Q: What does scalar-relativistic PBE0 give for an isolated system of one neutral strontium atom and one neutral iodine atom (lowest electronic state found, head-on collision, vs. center-of-mass energy) (remark: not checked against measurements)?
A: The distance of closest approach r0 at E = 1 eV is 2.208 Å, the distance of closest approach r0 at E = 3 eV is 2.109 Å, the distance of closest approach r0 at E = 10 eV is 1.899 Å, the distance of closest approach r0 at E = 30 eV is 1.618 Å, the distance of closest approach r0 at E = 100 eV is 1.263 Å and the distance of closest approach r0 at E = 300 eV is 0.964 Å.

Q: What does r2SCAN give for cation-codoped polar orthorhombic HfO₂ containing Al (6.25% of cation sites) and Nb (6.25% of cation sites) (0 GPa, one Hf₂₈Al₂Nb₂O₆₄ quasirandom supercell, lowest of the unconstrained ferroelectric switching paths found, 32 formula units) (remark: not checked against measurements)?
A: The transition-state energy for polarization switching, relative to the initial polar state is 30.9 meV per formula unit.